Computed values

1. monoclinic HfO2 (space group P2_1/c), W–H complex (W_Hf–H_i), charge -1, spin 1, about C1 symmetry, nucleus: O with 1 W at 2.01 Å and 2 Hf at 2.01 to 2.08 Å, 2.01 Å from the atom with the most spin: DFT-HSE06 ¹⁷O isotropic hyperfine coupling constant -0.64 MHz, uniaxial hyperfine constant b of the oxygen-17 nucleus (A∥ = a + 2b) 2.87 MHz, ¹⁷O quadrupole coupling constant -2.01 MHz, asymmetry parameter of the electric-field-gradient (EFG) tensor 0.28, integrated spin magnetization in the atom's Voronoi volume 0.092 electrons, integrated p spin density inside the atomic PAW sphere 0.027 electrons